Simulation summary

Formula  Symmetry  Case  Theory  Remark  Result
FePtNi2  I4/mmm, no. 139  -  PBEsol+DMFT  -  largest screened d-shell local moment in the paramagnetic phase 2.621 μ_B; largest instantaneous d-shell magnetic moment 2.825 μ_B
LaNiSiN  P4/nmm, no. 129  (100) face, 3.8 Å film  PBEsol+DMFT  -  largest screened d-shell local moment in the paramagnetic phase 0.027 μ_B; largest instantaneous d-shell magnetic moment 0.969 μ_B; quasiparticle mass enhancement 1.099
Mg2FeTaO6  R3, no. 146  Cl_O center (site 1 of 2), 16.7% Cl  PBEsol+DMFT  not the ground state  largest screened d-shell local moment in the paramagnetic phase 3.852 μ_B; largest instantaneous d-shell magnetic moment 3.873 μ_B
ScZrCo2  Fm-3m, no. 225  -  PBEsol+DMFT  -  largest screened d-shell local moment in the paramagnetic phase 0.349 μ_B; largest instantaneous d-shell magnetic moment 1.449 μ_B; quasiparticle mass enhancement 1.587